monoclinic HfO2(010) between molybdenum(110) electrodes, Hf atom (bonded to 6 O at 1.99 to 2.63 Å; bonded to the added O; 2.5 Å into the monoclinic HfO2(010) from the electrode's outer plane) at interstitial O (1.5 Å outside the electrode's outer plane) in a stack / PBEsol ΔSCF on r2SCAN geometries (remark: atoms' shifts narrowly missed their lab check; one small model of the interface; a final state screened by an electron from the metal, up to 1 eV under the poorly screened one; the oxide's binding energies are probably too high) / ΔBE (Hf 4f, Fermi-referenced solid minus vacuum-referenced HfF4 gas): -8.68 eV
sinoite (disilicon dinitride oxide), pair made of antisite N on the O sublattice and O-site F, charge +1, spin 1/2, about Cs symmetry, nucleus: F with 2 Si at 1.78 to 1.79 Å, part of the defect, 3.04 Å from the atom with the most spin / r2SCAN on HSE06 geometries / spin density integrated over the atom's Voronoi cell: -0.001 electrons